Within PBEsol, ZrTaNb2N4 (#187) is found to have a DOS within ~0.4 eV of EF of 0.257 states/eV per atom. Within LDA, Pt3Ni5Si4 (#156) is found to have a DOS within ~0.4 eV of EF of 0.419 states/eV per atom. ditungsten boride (#140) was studied in optB88-vdW, where its DOS within ~0.4 eV of EF equals 0.555 states/eV per atom. Ba-122 (Ba122) was studied in AM05, where its DOS within ~0.4 eV of EF equals 0.862 states/eV per atom. The neutral boron interstitial in C49 zirconium disilicide (cell size N_atoms = 30) was studied in r2SCAN+D3(BJ)-ATM, where its DOS within ~0.4 eV of EF equals 0.350 states/eV per atom. Ga3AlAsN3 (#6) was studied in PBEsol, where its DOS within ~0.4 eV of EF equals 0.060 states/eV per atom and its E_mix (ref. Ga3AlN4 and Ga3AlAs4, both Pm) equals 265.7 meV per atom. Nb8CN5 (C222) was studied in LDA, where its DOS within ~0.4 eV of EF equals 0.419 states/eV per atom and its E_mix (ref. Nb4N3 and Nb4C3, both I4/mmm) equals 2.588 meV per atom. Within PBEsol, a substitutional aluminum impurity at the silicon site (10-fold site) in CoNiSi4 (#59) (1 of 16 replaced) is found to have a DOS within ~0.4 eV of EF of 0.227 states/eV per atom. A neutral barium monovacancy (7-fold site) in Ba7Ga4As9 (#59) (cell size N_atoms = 40) was studied in PBEsol, where its DOS within ~0.4 eV of EF equals 0.257 states/eV per atom. Within LDA, a neutral Hf vacancy in HfTaTe4 (P-3m1) (24-atom cell) is found to have a DOS within ~0.4 eV of EF of 0.629 states/eV per atom. Within PBEsol, Nb6BiSb (#200) is found to have a DOS within ~0.4 eV of EF of 0.681 states/eV per atom. V3Cr3Si2 (#155) was studied in r2SCAN, where its DOS within ~0.4 eV of EF equals 0.538 states/eV per atom and its E_mix (ref. V3Si and Cr3Si, both Pm-3n) equals -57.15 meV per atom. PdSeS (#29) was studied in SCAN (remark: doubtful), where its DOS within ~0.4 eV of EF equals 0.143 states/eV per atom. Neutral niobium on the molybdenum site in NbMoN2 (#194) (cell size N_atoms = 32) was studied in PBE, where its DOS within ~0.4 eV of EF equals 0.299 states/eV per atom. Within r2SCAN, a neutral Nb vacancy in A15 Nb3Sn (Pm-3n) (32-atom cell) (remark: doubtful) is found to have a DOS within ~0.4 eV of EF of 0.904 states/eV per atom. Within r2SCAN+SOC, AuAlSb4O12 (#10) is found to have a DOS within ~0.4 eV of EF of 0.098 states/eV per atom. Within PBE, a substitutional indium impurity at the tungsten site in WPtS3Te (#156) (1 of 4 replaced) is found to have a DOS within ~0.4 eV of EF of 0.666 states/eV per atom. Within PBEsol, a sheet of LuLaTe6 (under +2.4% of biaxial strain in its plane) (remark: doubtful) is found to have a DOS within ~0.4 eV of EF of 0.324 states/eV per atom. Within r2SCAN+rVV10, Hf8N5 (#115) is found to have a DOS within ~0.4 eV of EF of 0.431 states/eV per atom. Within PBEsol, Pd2Ga9Pb (#1) (near pair) (remark: doubtful) is found to have a DOS within ~0.4 eV of EF of 0.292 states/eV per atom. Within PBE, MgIn3 (#139) is found to have a DOS within ~0.4 eV of EF of 0.457 states/eV per atom. Within PBEsol, a neutral carbon monovacancy (next to 6 Ta) in Ta2NbC3 (#164) (cell size N_atoms = 24) is found to have a DOS within ~0.4 eV of EF of 0.358 states/eV per atom. Within PBEsol, neutral hafnium on the zirconium site in HfZrTi2N4 (#47) (cell size N_atoms = 32) is found to have a DOS within ~0.4 eV of EF of 0.392 states/eV per atom. Within r2SCAN, Pb substituting for Ge (next to 6 Co and 3 Ti) in Ti3Co3Ge2Si (P3) (1 in 6) is found to have a DOS within ~0.4 eV of EF of 0.656 states/eV per atom.